First-principles data

| compound | case | theory | remark | stable charge with the Fermi level at the VBM of amorphous Si3N4 [e] | stable charge with the Fermi level at the CBM of amorphous Si3N4 [e] |
|---|---|---|---|---|---|
| regular N atom (as a self-trapping site) near the interface of SiO2 on Si3N4 | 3.1 Å from interface 1 in a-Si$_{3}$N$_{4}$, coordinated by 3 Si | TASK | one site in one model; shallow levels aren't counted | 0.00 | -2 |